Computed values

Cl diffusion along the coincidence interface of Cu(111) with C-terminated 3C-SiC(-1-1-1), commensurate 13:9 interface supercell, rotated 13.9°, SiC strained -1.4%/-1.4%
functional: RPBE
remark: the same calculation in r2SCAN missed its lab check; an idealized interface
energy of the substitutional Cl above the most stable state of Cl there: 0.25 eV
energy of the pair of substitutional Cl and a vacancy on Cu sites above the most stable state of Cl there: 0.00 eV

H12Si108 model of a-Si:H with 10% H, reaction Si-Si + H2S → Si-SH + H-Si of one molecule with one Si-Si bond, at one typical 2.29 Å bond, attacked Si bonded to 1 H and 3 Si, leaving Si bonded to 4 Si at 103°, 113° and 123° to the bond
functional: PBE0-D3(BJ) on r2SCAN+rVV10 geometries
remark: the same calculation in r2SCAN+rVV10 missed its lab check on reaction energies; a learned potential made the glass; other bonds change too; some cells of the glass have a lower form; the attacked bond doesn't fully break
reaction energy (from the free gas and the empty glass, negative if favourable): 1.08 eV

C6H6/MoSi2(110) (tetragonal phase, Mo/Si-terminated)
functional: detailed balance with unit sticking on r2SCAN+rVV10//rev-vdW-DF2
remark: the same calculation in rev-vdW-DF2 missed its lab check on binding energies
log10 of the desorption rate constant in s⁻¹ (200 °C): 7.4
log10 of the desorption rate constant in s⁻¹ (300 °C): 8.7
log10 of the desorption rate constant in s⁻¹ (400 °C): 9.6

WN (Pm-3m, #221), solute Sn atoms, chemical potentials bounded by the elemental phases or spontaneous vacancy formation, competing compounds not considered
functional: optB86b-vdW on r2SCAN geometries
remark: not checked against measurements; this route is in doubt
equilibrium activation energy of diffusion as an interstitial, from its most stable site (W-rich): 5.70 eV
equilibrium activation energy of diffusion as an interstitial, from its most stable site (N-rich): 6.78 eV

cubic In2O3, Ga(In)-V(In), In sites: CN = 6 to O, d_avg = 2.19 Å, and CN = 6 to O, d_avg = 2.19 Å, M = 1 μB (q = 0), 0 μB (q = -1)
functional: HISS + one-dimensional multiphonon theory with HSE06 coupling
remark: the host also self-traps holes; from an extrapolated curve; other routes probably dominate; such values missed their lab check badly, and real capture can be far faster
direct multiphonon capture cross-section at 300 K (hole capture at charge -1): 2.8e-16 cm²

amorphous InZnO_x (In/Zn = 1/1), Zn atom (bonded to 4 O; 2.31 Å from the defect) at interstitial H (charge +1; as a hydroxyl; nearest metals Zn at 2.3 Å, Zn at 2.3 Å, Zn at 2.6 Å, Zn at 2.9 Å and In at 3.0 Å)
functional: r2SCAN
remark: such values missed their lab check; a learned potential made the glass
quadrupole coupling C_Q of ⁶⁷Zn: -20.2 MHz
field-gradient asymmetry η: 0.71

wurtzite GaN (P63mc), In on Ga's site next to a vacancy of N, in its lowest form at each charge
functional: DD-r2SCAN
remark: not checked against measurements
transition level above valence band (+2/+1): 0.17 eV
pressure coefficient of the transition level's height above the valence band (+2/+1): -36 meV/GPa
pressure coefficient of the transition level's depth below the conduction band (+2/+1): 74 meV/GPa

CH3CH(CH3)OH* → CH3CH(CH3)O* + H* on Ru(0001) already carrying 2.9 × 10¹⁴ CH2CHCH2/cm², simulation cell of 1.02 nm² in the surface plane
functional: harmonic transition-state theory on RPBE//rev-vdW-DF2
remark: any barrier to entering the layer is left out; may be too fast, as any rise to the separated fragments isn't counted
log10 of the reaction probability per collision from the gas (300 °C, if the layer doesn't block it): -12.9

S interstitial at the asymmetric Σ75 (3 -4 0)/(2 -11 10) grain boundary in bcc Mo (52.2°), MLIP stability rank 85/93 (rank 1 most stable), solute coverage 0.67 atoms/nm²
functional: r2SCAN + Landauer transport
remark: this method missed its lab check on pure metals' clean boundaries; the solute changed the boundary's structure
specific resistance added to the clean boundary's: 0.107 fΩ m²
specific resistance: 1.05 fΩ m²
mean electron reflection probability (incident from the (3 -4 0) grain): 55.7 %
mean electron reflection probability (incident from the (2 -11 10) grain): 55.0 %
Landauer conductance per area: 0.5262 ×10¹⁵ S/m²

one Cd atom on a free-standing 1H-MoTe2 sheet with an O impurity on one Te site of the upper surface
functional: RPBE on r2SCAN+rVV10 geometries
remark: not checked against measurements
barrier to pass through the sheet from where it lands (from above): 3.36 eV
barrier to pass through the sheet from where it lands (from below): 3.38 eV

clean InAs(001)-β2(2×4), reaction AsH2C(CH3)3(g) → AsHC(CH3)3* + H* (dissociative adsorption; AsHC(CH3)3 goes to the In atom and H to the As atom) at a threefold atom at the trench's edge and the dimer atom that it bears (bare In and bare As), 2.96 nm² slab cell
functional: rev-vdW-DF2//r2SCAN+rVV10
remark: not checked against measurements
adsorption energy before reaction (negative if bound): -0.82 eV
reaction energy (from the separated reactants to the product): -0.72 eV

wurtzite ZnO (P63mc), Cu on Zn's site next to S on O's site, charge +2, spin 1/2, about C1 symmetry, nucleus: O with 1 Cu at 1.82 Å and 3 Zn at 1.97 to 2.03 Å, 1.82 Å from the atom with the most spin, mean of 2 alike
functional: HSE06
principal ¹⁷O hyperfine value (smallest in size): -4.20 MHz
principal ¹⁷O hyperfine value (middle in size): -4.74 MHz
principal ¹⁷O hyperfine value (largest in size): -49.0 MHz
core-polarization part of the isotropic ¹⁷O hyperfine coupling: 11.8 MHz